With r²SCAN+rVV10, we obtain for CaHg2F6 [Immm, orthorhombic] a net spin moment of 0.0 μB/atom.
Calculations on defect chalcopyrite HgAl2Se4 [I-4] with r²SCAN+rVV10 yield a density of 5.30 g/cc, a decomposition energy (negative if stable) of -33 meV per atom and an atomization energy per atom of 3.53 eV per atom. When HgAl2Se4 (spinel, Fd-3m) is measured, the density is 6.06 g/cm³ (metastable high-pressure phase, X-ray density).